DFT results

DFT (r2SCAN) predicts that a slab model of the (10-11) surface of CoNi2Al2 (about 9 Å thick (on the ordered crystal's own axes), with In for the outermost Al) (remark: doubtful) has a spin polarisation in the vicinity of the Fermi level of -42.69 % and a maximum spin magnetic moment on a single atom of 1.656 Bohr magnetons.